Calculated properties

Cr7Se8 (space group C2/m) | hybrid DFT (HSE06) | max. atomic spin moment m_s 3.530 Bohr magnetons
Sn2NbS6 (space group R-3) | DFT (r2SCAN) | D(E) averaged from about 0.4 eV below to about 0.4 eV above E_F 0.240 states/eV per atom
Cd5ZnS3Se3 (space group R3), As substituting for Se (site 3 of 3), 1 in 12 | hybrid DFT (HSE06) | calculated maximum bandgap in the neighbourhood of the Fermi energy 0.891 eV | M_tot per cell 1 Bohr magnetons | max. atomic spin moment m_s 0.250 Bohr magnetons
Hf6CuAs2 (space group P-62m), (10-10) surface, 19.0 Å film | hybrid DFT (HSE06) | electron work function 3.81 eV
PdScP (space group P31m), substitutional Ag on the Pd site, 1-in-9 replacement | DFT (r2SCAN) | lattice constant a 6.605 Å | c 3.801 Å | average distance from the impurity site to the 12 nearest atoms 2.856 Å | relative change in mean atomic volume 0.679 %
V4W3 (space group I4/mmm) | PET-OMAD-S (machine-learned potential) | formation enthalpy -0.06 eV per atom
lanthanum phosphate (space group P21/c), substitutional N on the O site (site 2 of 4), 1-in-16 replacement | HISS (remark: doubtful) | calculated maximum bandgap in the neighbourhood of the Fermi energy 3.826 eV; vs expt.: undoped LaPO4 (P21/c): band gap = 8.7 eV
AlNiCoFe (space group F-43m) | DFT (LDA) | D(E) averaged from about 0.4 eV below to about 0.4 eV above E_F 1.054 states/eV per atom | spin polarization near E_F -58.22 % | max. atomic spin moment m_s 2.608 Bohr magnetons